DFT results

Q: What does the study of a defect (r2SCAN+rVV10, against HSE06's band edges) give for interstitial Mg in As4S5 [P21/m]?
A: The E_f(defect) at E_F = (E_V + E_C)/2 for the most favorable chemical potentials is 2.05 eV and the interstitial E_f at E_F = E_g/2 (elemental chemical potential) is -1.14 eV.

Q: What does the study of a defect (r2SCAN, against HSE06's band edges) give for Cr_Al in Al17 N3 O21 [P1, no. 1]?
A: The E_f(defect) at E_F = (E_V + E_C)/2 for the most favorable chemical potentials is 0.72 eV.

Task: estimate the the study of a defect (r2SCAN+rVV10, against HSE06's band edges) result for P_Se in guanajuatite (bismuth triselenide).
Answer: E_f(defect) at E_F = (E_V + E_C)/2 for the most favorable chemical potentials 0.89 eV and defect formation energy at mid-gap on the lowest-energy site under the most favorable growth conditions 0.89 eV

Q: What does the study of a defect (r2SCAN, against HSE06's band edges) give for Mgᵢ in Al6 O11 Sr2 [Pnnm, no. 58]?
A: The E_f(defect) at E_F = (E_V + E_C)/2 for the most favorable chemical potentials is -0.01 eV and the interstitial E_f at E_F = E_g/2 (elemental chemical potential) is -0.48 eV.

Task: estimate the the study of a defect (r2SCAN, against HSE06's band edges) result for Pd_Ag in wurtz-stannite Ag₂CdSiS₄.
Answer: E_f(defect) at E_F = (E_V + E_C)/2 for the most favorable chemical potentials 1.06 eV

Task: estimate the the study of a defect (r2SCAN, against HSE06's band edges) result for Znᵢ in P4 Si1 Sn1 Zn2 [I-4, no. 82].
Answer: E_f(defect) at E_F = (E_V + E_C)/2 for the most favorable chemical potentials 2.42 eV and interstitial E_f at E_F = E_g/2 (elemental chemical potential) 2.28 eV

Task: estimate the the study of a defect (r2SCAN, against HSE06's band edges, with one trapped carrier's self-interaction removed) result for Ga_Al in Al3 Ga1 O6 [P-1, no. 2].
Answer: E_f(defect) at E_F = (E_V + E_C)/2 for the most favorable chemical potentials 0.06 eV

Q: What does the study of a defect (r2SCAN+rVV10, against HSE06's band edges) give for Mgᵢ in Ag2 Ge1 Hg1 Se3 Te1 [Cm, no. 8]?
A: The E_f(defect) at E_F = (E_V + E_C)/2 for the most favorable chemical potentials is 1.16 eV and the interstitial E_f at E_F = E_g/2 (elemental chemical potential) is -1.44 eV.

Task: estimate the the study of a defect (r2SCAN+rVV10, against HSE06's band edges) result for V on Sn's site in MgZnSn2As4 [I-4].
Answer: E_f(defect) at E_F = (E_V + E_C)/2 for the most favorable chemical potentials 1.60 eV and defect formation energy at mid-gap on the lowest-energy site under the most favorable growth conditions 1.60 eV

Task: estimate the the study of a defect (r2SCAN, against HSE06's band edges) result for P_S in Ag1 Al5 S8 [F-43m, no. 216].
Answer: E_f(defect) at E_F = (E_V + E_C)/2 for the most favorable chemical potentials 0.77 eV

Q: What does the study of a defect (r2SCAN, against HSE06's band edges) give for Ti_Sn in As4 Be2 Si1 Sn1 [I-4, no. 82]?
A: The E_f(defect) at E_F = (E_V + E_C)/2 for the most favorable chemical potentials is 1.30 eV and the defect formation energy at mid-gap on the lowest-energy site under the most favorable growth conditions is 1.30 eV.

Q: What does the study of a defect (r2SCAN, against HSE06's band edges) give for Fᵢ in orthorhombic perovskite barium titanium oxide?
A: The E_f(defect) at E_F = (E_V + E_C)/2 for the most favorable chemical potentials is 2.97 eV and the interstitial E_f at E_F = E_g/2 (elemental chemical potential) is -0.40 eV.